Calculated properties

When the (010) facet of orthorhombic Al5Co6Ga (space group Cmmm, no. 65) (18.0 Å film) is calculated with r2SCAN, the electron work function is 4.93 eV.
When a (100) film of AlAu2Ca2 (about 15 Å thick (on the ordered crystal's own axes), with Ag for the outermost Au) is calculated with HSE06, the electron work function is 2.81 eV.
We ran HSE12s on the (010) facet of orthorhombic Mo3V (space group Immm, no. 71) (8.7 Å film) and found that its electron work function is 4.65 eV.
When a (001) film of Ge4Ir2Ni (about 11 Å thick (on the ordered crystal's own axes), with Ru for the outermost Ir) is calculated with optB88-vdW, the electron work function is 4.70 eV.
We ran HSE06 on the (010) facet of orthorhombic CHf2N2Nb2 (space group Imm2, no. 44) (11.1 Å film) and found that its electron work function is 3.13 eV.
We ran PBEsol on the (110) facet of full-Heusler HfNi2Sn (11.0 Å film) and found that its electron work function is 4.26 eV.
When the (11-20) facet of hexagonal AgPd (space group P-6m2, no. 187) (5.6 Å film) is calculated with PBEsol, the electron work function is 4.78 eV.
When the (0001) surface of NiCu2 (space group P-3m1) (18.4 Å film) is calculated with LDA, the electron work function is 5.25 eV.